Calculated properties

According to RPBE//r²SCAN+rVV10, the etch step (*Si)2(*SiF)GeF → the surface without it + GeF2(g) (GeF2 leaving, with its neighbour's F) on Si0.5Ge0.5(100)-(2×1) surface, each dimer atom capped by one F (1.22 nm² cell, Ge site starting with one 1.74 Å bond to F and 2.40, 2.41 and 2.46 Å bonds to Si) (remark: r2SCAN+rVV10 missed its lab check on barriers; for the first to leave a perfect terrace; one random arrangement of the alloy; other bonds change too; the products lie above the transition state; the saddle covers only part of the step) has an overall barrier (largest rise from any state to a later one, desorption included) of 2.82 eV.

At the rev-vdW-DF2//r²SCAN+rVV10 level, the reaction O-H* + AsH3 → O-AsH2* + H2 on a-SiO2 (4.1 OH/nm²) (simulation cell cross-section 1.45 nm²) (remark: r2SCAN+rVV10 missed its lab check on barriers; one patch of a glass that a learned potential made; the slab has a lower form) shows an activation barrier (from the adsorbed state) of 2.47 eV and a transition-state energy (relative to the separated reactants) of 2.07 eV.

At the HSE06 level, a vacancy–Ga defect pair (VIn–GaZn) in ZnGaInO4 in P2/m (Ga and Zn ordered in rows, charge -1, spin 1/2, on the In site with 6 O at a mean 2.19 Å, about Cs symmetry, nucleus: Zn with 5 O at 1.96 to 2.22 Å, 2.02 Å from the atom with the most spin) (remark: the isotropic part lacks core polarization) shows an isotropic ⁶⁷Zn hyperfine coupling a of -17.2 MHz and an axial ⁶⁷Zn hyperfine coupling b (A∥ = a + 2b) of 1.90 MHz.

At the r²SCAN on r²SCAN+rVV10 geometries level, a surface N atom (bonded to 2 H and Si, and to Zr of the adsorbate; donating an H bond to N; 0.1 Å above the adsorbate-free surface's top heavy atom; one of 3 alike) beside the adsorbed product of the step N-ZrCl3* + NH3 → N-ZrCl2(NH2)* + HCl (earlier: ZrCl4 binds at N-H and loses Cl as HCl) on β-Si3N4(0001) with 6.0 NH2 and 6.0 NH per nm² (coverage 0.67 per nm²) (remark: the product may have lower forms) shows a Bader charge of N (ground state) of -1.63 e, a Bader charge of N (with the core hole, counting its charge) of -1.47 e and a range of the initial-state N 1s shifts over the like atoms (highest less lowest) of 0.41 eV.

At the r²SCAN with HSE06 band edges level, a Ru atom occupying a Li lattice site (RuLi) in rhombohedral NbLiO3 in R3c (remark: less sure for a partly filled d or f shell; an unsure finite-size correction; the host's gap is unsure) shows a transition level above valence band (+4/+3) of 2.29 eV and a transition level below conduction band (+4/+3) of 2.74 eV.

At the rev-vdW-DF2 with HSE06 band edges level, Sn on B's site in zinc-blende BP in F-43m (with the pure elements as reservoirs) (remark: not converged with the cell's size; not checked against measurements) shows a formation energy with Fermi level in mid gap of 4.93 eV and a most stable charge with Fermi level in mid gap of 1 e.

According to transition-state theory on optB88-vdW//r²SCAN+rVV10, the reaction Hf(OtBu)4 → Hf(OtBu)3* + OtBu* (Hf(OtBu)4 = tetrakis(tert-butoxo)hafnium) at a full inhibitor layer of butanethiol (bound by BuSH → C4H9S* + ½ H2; 5.7 per nm²) on pristine Ru(0001) (1.57 nm² slab cell, gas phase at 10 Pa) (remark: not checked against measurements; a surface atom is drawn up, over an unknown barrier; from a constrained structure, not a true saddle; the final products' energy is unknown; with estimated vibrations) has a log10 of the net rate per site in s⁻¹, ignoring competing reactions (150 °C) of -104.0, a log10 of the net rate per site in s⁻¹, ignoring competing reactions (250 °C) of -85.1 and a log10 of the net rate per site in s⁻¹, ignoring competing reactions (350 °C) of -72.3.

At the PBEsol on HSE06 geometries level, interstitial Cd in diamond cubic Si in Fd-3m (charge +1, spin 1/2, about Td symmetry, nucleus: Si with 4 Si at 2.34 to 2.47 Å and 1 Cd at 2.54 Å, 2.54 Å from the atom with the most spin, mean of 4 alike) (remark: this charge is never the stable one; probably depends on the cell's size; the isotropic part lacks core polarization) shows an isotropic ²⁹Si hyperfine coupling a of -50.6 MHz and an axial ²⁹Si hyperfine coupling b (A∥ = a + 2b) of 0.30 MHz.

According to r2SCAN, an O atom (bonded to 1 In and 2 Ga at 1.82 to 2.14 Å) in non-crystalline In–Ga–Zn oxide with [In]:[Ga]:[Zn] = 2:1:1 (pristine structure from quench run 4) (remark: such values missed their lab check; a learned potential made the glass) has a quadrupole coupling C_Q of ¹⁷O of 5.77 MHz and a field-gradient asymmetry η of 0.21.

At the PBEsol level, the band of the rock of CH3 bonded to C (mixed with the twist of CH2 bonded to C and S; C-C stretch of CH3 bonded to C; the higher in wavenumber of 2 such; 2 modes per cell) at the reacting site after the step OH* + EtSH → SEt* + H2O on hydroxylated monoclinic HfO2(-111), with 2.3 terminal OH and 2.3 bridging OH per nm² (1.3 nm² cell) (remark: such values missed their lab check in r2SCAN+rVV10; the product may have lower forms) shows a harmonic wavenumber (intensity-weighted mean) of 1027 cm-1.

According to rev-vdW-DF2, solid Ga(PMe3)ClH2 (molecular crystal, space group P21, 2 formula units per primitive cell) (remark: this method missed its lab check on differences between like compounds; probably too high, as the crystal has no thermal expansion or disorder) has a sublimation entropy at 298 K and 1 bar of 193 J/(mol K).

According to LAK, In4PdCa in Cmcm (r²SCAN meta-GGA geometry, axes labelled b, c, a from longest to shortest) has a product ρλ of resistivity and mean free path (constant mean free path, along a) of 12.8 ×10⁻¹⁶ Ω m², a product ρλ of resistivity and mean free path (constant mean free path, along b) of 21.4 ×10⁻¹⁶ Ω m², a product ρλ of resistivity and mean free path (constant mean free path, along c) of 16.9 ×10⁻¹⁶ Ω m² and a product ρλ of resistivity and mean free path (constant mean free path, from the conductivity's mean over directions) of 16.3 ×10⁻¹⁶ Ω m².

At the B2GP-PLYP-D3(BJ)//ωB97X-D3(BJ) level, gaseous InH3(NH3) (name: amminetrihydridoindium) (remark: not checked against measurements) shows a vertical ionization energy of 9.54 eV, an adiabatic ionization energy (the cation is in loosely held pieces) of 7.88 eV, an adiabatic electron affinity (the anion is in loosely held pieces) of -0.05 eV and an anion vertical detachment energy (the anion is in loosely held pieces) of 1.36 eV.

At the a collision-limit estimate on ωB97M(2)//PBE0-D3(BJ) level, the gas-phase reaction ZrF(OMe)3 → ZrF(OMe)2 + OMe (remark: not checked against measurements) shows a log10 of an upper bound on the high-pressure rate constant in s⁻¹ (200 °C) of -32.4, a log10 of an upper bound on the high-pressure rate constant in s⁻¹ (300 °C) of -23.2 and a log10 of an upper bound on the high-pressure rate constant in s⁻¹ (400 °C) of -16.7.

At the scalar-relativistic r²SCAN level, an isolated neutral Mg–Y atom pair (lowest electronic state found, unrestricted calculation) shows a net number of unpaired spins (0.2 Å apart) of 1, a net number of unpaired spins (0.25 Å apart) of 1, a net number of unpaired spins (0.3 Å apart) of 1, a net number of unpaired spins (0.35 Å apart) of 1, a net number of unpaired spins (0.4 Å apart) of 1 and a net number of unpaired spins (0.45 Å apart) of 1.

According to HSE06 on r²SCAN+rVV10 geometries, Zn-doped wurtzite Al0.75Sc0.25N with 6.25% cation substitution and compensating N vacancies on 2.08% of N sites (stress-free, single Al33Sc12Zn3N47 special quasirandom structure, collective polarization reversal through the hexagonal-BN-like intermediate) has a computed band gap (at the transition state) of 1.64 eV.